First-principles data

[r²SCAN+rVV10] H/Si(111) at a coverage of one H on every top-layer Si atom, etch step (*Si)SiHF2 + H2O(g) → *SiH + SiHF2(OH)(g) (H2O breaking the last Si-Si back bond), cell area 1.15 nm² (remark: its k-points omit Γ, so the gap may be too wide): slab valence band maximum (VBM) including surface states, relative to vacuum, before reaction = -5.31 eV, position of the slab's lowest empty level prior to reaction, with the vacuum level set to zero = -3.87 eV, vacuum-referenced energy of the slab's highest occupied state after reaction and desorption of any volatile product = -5.05 eV
[optB88-vdW//rev-vdW-DF2] Co(CH2CHCH2)(CO)3 on Al/Co-terminated CoAl(110) (remark: the same calculation in rev-vdW-DF2 missed its lab check on binding energies): adsorption Gibbs free energy ΔG_ads(T, p) at T = 200 °C and p = 10 Pa, harmonic approximation = 0.77 eV, adsorption Gibbs free energy ΔG_ads(T, p) at T = 300 °C and p = 10 Pa, harmonic approximation = 1.06 eV, adsorption Gibbs free energy ΔG_ads(T, p) at T = 400 °C and p = 10 Pa, harmonic approximation = 1.34 eV
[r²SCAN ΔSCF on r²SCAN+rVV10 geometries] gaseous tricarbonyl(2,3-dimethylbutadiene)ruthenium (Ru(dmbd)(CO)3), C atom (bonded to 2 H, C and Ru; one of 2 alike), isolated molecular species (remark: its lab check passed, but lacked some of these elements): C 1s core ionization energy (vacuum-level reference, calibrated using one measured peak) = 289.83 eV, C 1s chemical shift referenced to the carbon atom bonded to 4 H in the free CH4 molecule = -1.02 eV, initial-state term of ΔEB(C 1s) relative to C attached to 4 H in CH4 gas = 0.87 eV, final-state relaxation contribution to the C 1s chemical shift from carbon bonded to 4 hydrogen atoms in the free CH4 molecule = -1.89 eV
[RPBE ΔSCF on r²SCAN+rVV10 geometries] clean (110)-oriented NiAl surface, O atom (bonded to C; one of 4 alike) of intact adsorbed Mo(CO)6, adsorbed at a surface density of 1.08 × 10¹⁴ per cm² (remark: its lab check passed, but had no case like this; at best metastable, as a reacted form is lower): O 1s XPS peak position on a Fermi-referenced binding-energy scale calibrated with one measured line = 532.66 eV
[r²SCAN with a full core hole] amorphous In-Ga-Zn oxide (In:Ga:Zn = 1:3:2), O atom (neighbours Ga at 1.88 Å (which has 4 O), Ga at 1.90 Å (4 O), Ga at 1.99 Å (5 O); 3.3 Å from the defect) at an O vacancy (charge +2; the missing O was bonded to 1 In, 1 Ga and 1 Zn; nearest metals Zn at 2.4 Å, In at 2.5 Å, Ga at 2.8 Å, Zn at 3.1 Å and Zn at 3.3 Å), 1 eV broadening, energy scale calibrated to ZnO's measured peak (remark: not checked against measurements; a learned potential made the glass): X-ray absorption cross-section σ at O K-edge peak 1 of 3 = 1.26 Mb, oxygen K-edge photoabsorption cross section at peak 2 of 3 = 0.59 Mb, photoabsorption cross-section σ at the 3rd of 3 O K-edge peaks = 0.65 Mb
[HSE06 on r²SCAN+rVV10 geometries] ZrO2 in the tetragonal P42/nmc structure with Al replacing 6.25% of the cations, charge-balanced by vacancies on 1.56% of the O sites, εxx = εyy = -1% referred to the polar phase's (001) plane, this phase's own lowest-energy orientation, one SQS realization, Zr30Al2O63 (remark: the same calculation in r2SCAN+rVV10 missed its lab check): ΔE vs. polar Pca21 film = 0.0 meV per formula unit
[r²SCAN+rVV10 with HSE06 band edges + a hydrogenic model with r²SCAN's band mass] InSb-I, Cl_i (remark: an unsure finite-size correction; a lower state may be missing; spin-orbit coupling matters here, and is left out; this method missed its lab check): donor level (0/+) above Ev = 0.36 eV, donor level (0/+) below Ec = 0.00 eV
[r²SCAN+rVV10] atomic Cl adsorbed on diamond(111), with one H on each top C atom, coverage 1.14 per nm² (remark: the gap nearly closes, so it's sensitive to the cell and method): adsorbate charge state from Bader charge analysis (net charge, electron gain negative) = -0.54 e, ΔE_vac on adsorption = 2.25 eV, absolute value of the Hirshfeld magnetic moment on the adsorbate = 0.37 μB
[DLPNO-CCSD(T)/CBS//B3LYP-D4 plus ωB97M-V/SMD solvation] aqueous-phase scission of the silicon–germanium bond in SiH3-GeH3 (a molecular model for SiGe) by HF, extra explicit waters: 3, etchant: 1 M, mechanism: associative (remark: this method missed its lab check; ωB97M-V's barriers for Ge and SiGe are far above those from measured etch rates): Gibbs free energy barrier at 25 °C (largest rise from the reactants or any preceding minimum) = 95.4 kJ mol⁻¹, log10 of the pseudo-first-order Eyring rate constant per bond in s⁻¹ at 25 °C and 1 mol/L etchant = -3.9
[HSE06 hybrid DFT] α-quartz SiO2 (space group P3_221), (C_O–C_O) defect complex, charge -1, spin 1/2, about C1 symmetry, nucleus: Si with 3 O at 1.63 to 1.66 Å and 1 C at 1.81 Å, 1.81 Å from the atom with the most spin (remark: the isotropic part lacks core polarization): isotropic hyperfine interaction with the ²⁹Si nucleus = 15.1 MHz, A_dip(²⁹Si) (A∥ = A_iso + 2A_dip) = -4.63 MHz
[ωB97M-V//r²SCAN+rVV10] hydroxylated m-ZrO2(-111) surface (4.5 bridging OH/nm²), reaction O-H* + Ru(tmm)(CO)3 → O-Ru(CO)3(tmm·H)* (Ru(tmm)(CO)3 = tricarbonyl(trimethylenemethane)ruthenium) at a full inhibitor layer of acetylacetone (enol) (bound by Hacac + OH* → C5H7O2* + H2O; 3.0 per nm²), surface cell area 1.33 nm² (remark: not checked against measurements; from a constrained structure, not a true saddle): transition-state energy relative to the separated reactants = 3.13 eV, Ea from the adsorbed state = 3.65 eV, ΔE‡ shift of the TS level by the inhibitor (inhibited − uninhibited, best site on each) = 2.68 eV
[RPBE ΔSCF on r²SCAN+rVV10 geometries] Mo(110), with half a layer of O in threefold hollows (2×1), C atom (bonded to O and 2 C) of intact adsorbed acetone, coverage 0.89 per nm²: C 1s XPS peak position on a Fermi-referenced binding-energy scale calibrated with one measured line = 285.43 eV
[B2GP-PLYP-D3(BJ)//ωB97X-D3(BJ)] appearance of I⁺ from gaseous SiFBr2I under electron impact (co-products: SiFBr2 + 2 e⁻) (remark: not checked against measurements): 0 K thermochemical threshold energy = 13.35 eV
[HSE06 on r²SCAN geometries] amorphous Ga-Zn oxide (Ga:Zn = 1:2), O atom (bonded to 2 Ga and 1 Zn; 3.63 Å from the defect) at an O vacancy (charge +2; the missing O was bonded to 2 Ga and 2 Zn; nearest metals Ga at 2.1 Å, Zn at 2.4 Å, Zn at 2.8 Å, Ga at 3.0 Å and Zn at 3.4 Å) (remark: such values missed their lab check; a learned potential made the glass; includes a lasting rearrangement of the glass): ¹⁷O quadrupole coupling constant (C_Q) = 4.28 MHz
[DFT (PBEsol)] monoclinic Hf0.5Zr0.5O2 of space group P21/c doped with La (6.25% of cation sites) and Ce (3.12% of cation sites), compensated by vacancies on 1.56% of O sites, fully relaxed, single Zr15Hf14La2CeO63 SQS (remark: not checked against measurements): direction-averaged optical permittivity = 5.22
[LAK on r²SCAN geometries] a-InZnO (In:Zn = 1:3), O atom (neighbours Zn at 1.90 Å (which has 4 O), Zn at 1.92 Å (3 O), Zn at 2.13 Å (5 O), Zn at 2.16 Å (5 O); 3.42 Å from the defect) at an O vacancy (charge +1; the missing O was bonded to 1 In and 3 Zn; nearest metals Zn at 1.8 Å, Zn at 2.0 Å, Zn at 2.4 Å, In at 2.6 Å and Zn at 3.1 Å) (remark: a learned potential made the glass; it may ionize in a larger cell; this form is never the stable one in HSE06): s-orbital spin population in the atom's PAW sphere = 0.002 electrons, l = 1 projected spin population in the atom's PAW augmentation sphere = 0.037 electrons
[r²SCAN+rVV10] a-SnO2, reaction Sn-O + HF → Sn-F + H-O of one molecule with one Sn-O bond, at one Sn–O–Sn linkage of 142°, 1.97 Å breaking bond selected for a low-energy final state, target Sn bonded to 5 O, leaving O to 2 Sn (remark: a learned potential made the glass): computed band gap at Γ of the host cell before the molecule is added = 1.26 eV
[RPBE on rescaled rev-vdW-DF2 geometries] Sb in place of one Si atom 0.4 Å below the Si-terminated ZrSi2(021) surface, axes c < a < b (remark: the same calculation in rev-vdW-DF2 missed its lab check on pure metals): substitution energy of Sb for Si (Sb referenced to gas-phase SbH3 minus 3/2 H2, Si to solid Si) = -1.90 eV, segregation energy ΔE_seg referenced to a like site 5.3 Å beneath the surface (negative values favour this site) = -1.47 eV
[rev-vdW-DF2] atomic Cu adsorbed on Al-terminated θ-CuAl2(001) precovered with 6.8 CH3 per nm², supercell area of 1.46 nm² (remark: the surface itself rearranges; the layer rearranges into a higher form than its reference, and a lower one may exist; an adsorbed atom has sunk below the surface): sum of net atomic Bader charges over the adsorbate = -1.61 e, adsorption-induced work function shift Δφ = -0.03 eV, highest harmonic wavenumber of the adsorbate = 205 cm⁻¹
[ωB97X-D3(BJ)] product complex of the gas-phase reaction Zr(N(CH3)2)4 + SiH3NHSiH3 → Zr(N(SiH3)2)(N(CH3)2)3 + HN(CH3)2, singlet; second reactant: a molecular model of an imide bridge; surface modeled: silicon nitride: d(H–N) for the bond formed by the reaction = 1.02 Å, H-N Mayer bond order (bond formed by the reaction) = 0.93
[ωB97X-D3(BJ)] gas-phase reaction of WOCl4 with SiH3N(CH3)2 to give WO(N(CH3)2)Cl3 and SiH3Cl: r(W–N) for the bond formed in the first product = 1.89 Å, MBO(W–N) for the new bond in the first product = 1.34, q_Hirshfeld(W) in product 1 = 0.68 e, Si-Cl distance (new bond, second product) = 2.05 Å, BO_Mayer(Si–Cl) of the new bond in product 2 = 1.13, q(Si) (Hirshfeld, second product) = 0.34 e
[rev-vdW-DF2] the reaction RuCl4* → RuCl3* + Cl* on Ru(0001) (remark: this method missed its lab check; it probably has a faster way to split; further bonds break past the saddle): activation energy from the adsorbed reactant = 0.25 eV, ETS − E(gas-phase reactant) = -5.91 eV
[DD-PBE0 on HSE06 geometries] alpha-Al2O3 (space group R-3c), Sb on Al's site, charge -3, spin 1/2, about C1 symmetry, nucleus: Al with 6 O at 1.82 to 1.99 Å, 4.65 Å from the atom with the most spin (remark: this charge is never the stable one; the isotropic part lacks core polarization): ²⁷Al Fermi contact coupling A_iso = 29.6 MHz, ²⁷Al anisotropic hyperfine constant b (A∥ = a + 2b) = 1.56 MHz
[LAK on r²SCAN geometries] amorphous multicomponent oxide with In, Ga and Zn cations in a mole ratio of 10:1:1, In atom (neighbours O at 2.10, 2.14, 2.14 and 2.21 Å; H at 1.80 Å; nearest metal In at 3.32 Å; 1.8 Å from the defect) at an O vacancy holding one H (charge -1; as H on metal; the missing O was bonded to 4 In; nearest metals In at 1.7 Å, In at 1.9 Å, In at 2.2 Å, In at 3.1 Å and In at 3.7 Å) (remark: such values missed their lab check, which had only other elements; a learned potential made the glass; it may ionize in a larger cell; metals trap two of the electrons, and in HSE06 such forms are almost never as stable as charge +1): nuclear quadrupole interaction constant C_Q(¹¹⁵In) = -156 MHz, quadrupole asymmetry parameter η = 0.75